Computed values

[PBEsol] wurtzite cadmium monosulfide (space group P63mc): lowest q = 0 optical phonon frequency ν_opt (minus sign if imaginary) = 44.08 cm^-1, mean κ_lat (T = 300 K) = 14.20 W/(m K), κL perpendicular to c at room temperature = 13.96 W/(m K), phonon thermal conductivity along the c-axis at room temperature = 14.68 W/(m K), isotopically pure lattice thermal conductivity κ_pure at room temperature, averaged over x, y and z = 14.95 W/(m K) [observed: thermal conductivity 15.9 W/(m K) (hexagonal, single crystal, 298 K), thermal conductivity 14 W/(m K) (greenockite, in the basal plane), thermal conductivity 16 W/(m K) (greenockite, along c)]